DFT results

PBE+D3(BJ) gives Al₃B₃N₄As₂ (space group Amm2) a cell volume per atom of 13.6 Å3/atom.
GGA-PBE predicts that FeAlBi₂O₆ (space group Cm) (constrained to the Bi₂RuFeO₆ lattice) has a mean distance to the closest neighbouring atom of 1.957 Å and an avg. NN distance at the Al site (6 neighbors) of 2.002 Å.
DFT-LDA predicts that NbTa₂N₃ (space group P6̄) (remark: doubtful: it includes the strain energy of another functional's geometry) has a ΔH_f of -1.52 eV/atom.
GGA-PBE predicts that SnO₂ (space group P3₂21) (remark: doubtful: it includes the strain energy of another functional's geometry) has a ΔH_f of -1.34 eV/atom. As measured, SnO2 (tetragonal, P42/mnm) has a formation enthalpy of -577.63 kJ/mol (298 K).